We ran GGA-PBEsol on a film with its surfaces parallel to the (0001) planes of Ir4Co (parent-cubic {111} orientation, with a thickness of about 11 Å) and found that its net magnetic moment μ is 0.33 Bohr magnetons per atom. When TiCl2I in Cmcm is calculated with rev-vdW-DF2 (remark: doubtful: the cell's symmetry or starting geometry may have kept it from a lower structure), the net magnetic moment μ is 0.04 Bohr magnetons per atom. We ran rMS-RPBEl on the (001) facet of Mg4VO5 in I4/m (film 8.5 angstroms in thickness) (remark: not the ground state) and found that its net magnetic moment μ is 0.30 Bohr magnetons per atom. We ran HSE on a film with its surfaces parallel to the (001) planes of FeF2 (about 10 Å thick, with chlorine in place of the outermost fluorine) and found that its net magnetic moment μ is 1.33 Bohr magnetons per atom. When TiMn2Cd in P4/mmm is calculated with GGA-PBEsol (remark: doubtful), the net magnetic moment μ is 0.97 Bohr magnetons per atom. When BaSrLa2Co4O10 in I4/mmm is calculated with GGA-PBEsol, the net magnetic moment μ is 0.39 Bohr magnetons per atom. When the (110) facet of RuCo2GeSi2 in P4mm (film 6.1 angstroms in thickness) is calculated with r²SCAN, the net magnetic moment μ is 0.25 Bohr magnetons per atom. When a film with its surfaces parallel to the (001) planes of PaCl4 (~8 Å thick) is calculated with HISS, the net magnetic moment μ is 0.20 Bohr magnetons per atom. When the (101) facet of Ru4FeIr4 in I4/mmm (film 10.2 angstroms in thickness) is calculated with GGA-PBEsol, the net magnetic moment μ is 0.25 Bohr magnetons per atom. When the (100) facet of WRhNi6 in I4/mmm (film 9.1 angstroms in thickness) is calculated with HISS, the net magnetic moment μ is 0.59 Bohr magnetons per atom. When Cs4RuO4 in I4/m is calculated with GGA-PBEsol (remark: not the ground state), the net magnetic moment μ is 0.22 Bohr magnetons per atom. We ran rev-vdW-DF2 on AuCoF6 in P-1 and found that its net magnetic moment μ is 0.50 Bohr magnetons per atom. When EuAgSeF in P4/nmm is calculated with HISS, the net magnetic moment μ is 1.75 Bohr magnetons per atom. We ran HLE16 on Cs2NiBr5 in I4mm and found that its net magnetic moment μ is 0.12 Bohr magnetons per atom. When Ni4CoAu2In3 in Pm is calculated with BLYP, the net magnetic moment μ is 0.20 Bohr magnetons per atom. We ran DD-r²SCANH on Tl2MnSnBr6 in R-3 and found that its net magnetic moment μ is 0.50 Bohr magnetons per atom. We ran GGA-PBEsol on a film with its surfaces parallel to the (110) planes of MnFeAl2 (about 8 Å thick, with indium in place of the outermost aluminum) and found that its net magnetic moment μ is 0.97 Bohr magnetons per atom. We ran OFR2 on RhCo3 in P4/mmm and found that its net magnetic moment μ is 1.46 Bohr magnetons per atom. We ran r²SCAN on the (110) facet of Rh2NiAl in Fm-3m (film 4.2 angstroms in thickness) and found that its net magnetic moment μ is 0.56 Bohr magnetons per atom. We ran TASK on the (001) surface of Na2IrO4 in C2/m (10.4 Å film) and found that its net magnetic moment μ is 0.14 Bohr magnetons per atom. We ran HSE on MnFeCo4Ni4 in Pmm2 (remark: doubtful: it relaxed to a cell whose proportions differ from the given one's by over 8%) and found that its net magnetic moment μ is 1.83 Bohr magnetons per atom. When the (001) facet of NiTi2O5 in Cmcm (film 4.9 angstroms in thickness) is calculated with HISS, the net magnetic moment μ is 0.25 Bohr magnetons per atom. We ran r²SCAN on TaFe in Pm-3m and found that its net magnetic moment μ is 0.48 Bohr magnetons per atom. When TiMoWO9 in P4mm is calculated with HISS, the net magnetic moment μ is 0.17 Bohr magnetons per atom. We ran r²SCAN+rVV10 on the (100) facet of MnPt7Si2 in I4/mmm (film 7.9 angstroms in thickness) (remark: not the ground state) and found that its net magnetic moment μ is 0.45 Bohr magnetons per atom. When the (010) facet of Ni5Si in Pmmn (film 10.9 angstroms in thickness) is calculated with r²SCAN+rVV10, the net magnetic moment μ is 0.34 Bohr magnetons per atom. We ran GGA-PBEsol on LiLa2ReO6 in P21/c and found that its net magnetic moment μ is 0.20 Bohr magnetons per atom. When the (110) facet of TaVRuAl in F-43m (film 6.6 angstroms in thickness) is calculated with r²SCAN, the net magnetic moment μ is 0.53 Bohr magnetons per atom. When the (11-20) surface of hexagonal Gd2O3 in P-3m1 (7.4 Å film) is calculated with EV93, the net magnetic moment μ is 2.80 Bohr magnetons per atom. When PdNi6 in R-3m is calculated with DFT-LDA, the net magnetic moment μ is 0.58 Bohr magnetons per atom. When the (100) facet of Ti3Au4 in I4/mmm (film 6.7 angstroms in thickness) is calculated with GGA-PBEsol, the net magnetic moment μ is 0.12 Bohr magnetons per atom. We ran r²SCAN on CoPd in P21/m and found that its net magnetic moment μ is 1.17 Bohr magnetons per atom. When CoPd (Fm-3m) is measured, the saturation moment per atom is 1.16 μB (extrapolated to 0 K and infinite field, magnetic induction).